When gaseous HfEt (name: ethylhafnium) is calculated with ωB97M-V//ωB97X-D3(BJ) (remark: not checked against measurements; spin-contaminated), the vertical IP is 6.29 eV and the ionization energy (adiabatic, cation rearranged) is 6.26 eV.

We ran B2GP-PLYP-D3(BJ)//ωB97X-D3(BJ) on gaseous Fe(CO)3(PH3) (name: tricarbonyl(phosphine)iron) (remark: not checked against measurements; a ground state's spin is unsure; spin-contaminated) and found that its vertical IP is 7.32 eV, its adiabatic ionisation energy is 6.55 eV and its vertical first electron affinity is 0.43 eV.

When gaseous GaMe(nPr) (name: methyl(propyl)gallium) is calculated with CCSD(T)//ωB97X-D3(BJ) (remark: not checked against measurements), the vertical IP is 6.79 eV, the adiabatic ionisation energy is 5.79 eV, the vertical first electron affinity is 0.66 eV, the adiabatic electron affinity is 1.10 eV and the VDE (anion) is 1.39 eV.

When gaseous Ir(CO)(N2) (name: carbonyl(dinitrogen)iridium) is calculated with PBE0-D3(BJ)//ωB97X-D3(BJ) (remark: not checked against measurements), the vertical IP is 8.34 eV and the adiabatic ionisation energy is 8.32 eV.

We ran PBE0-D3(BJ)//ωB97X-D3(BJ) on gaseous TiCpH3 (name: (cyclopentadienyl)trihydridotitanium) (remark: not checked against measurements) and found that its vertical IP is 9.61 eV, its ionization energy (adiabatic, cation rearranged) is 6.57 eV, its vertical first electron affinity is 0.72 eV, its adiabatic electron affinity is 1.17 eV and its VDE (anion) is 1.42 eV.

We ran CCSD(T)//ωB97X-D3(BJ) on gaseous CF3Cl (name: chlorotrifluoromethane) and found that its vertical IP is 13.06 eV and its adiabatic ionisation energy is 12.35 eV.

We ran CCSD(T)//ωB97X-D3(BJ) on gaseous Ga(dmae) (name: (2-dimethylaminoethoxo)gallium) (remark: not checked against measurements) and found that its vertical IP is 7.99 eV and its adiabatic ionisation energy is 7.54 eV.

When gaseous RhHF2 (name: difluorohydridorhodium) is calculated with r²SCAN-D4//ωB97X-D3(BJ) (remark: not checked against measurements), the vertical IP is 10.44 eV, the adiabatic ionisation energy is 10.33 eV, the vertical first electron affinity is 2.44 eV, the adiabatic electron affinity is 2.69 eV and the VDE (anion) is 2.97 eV.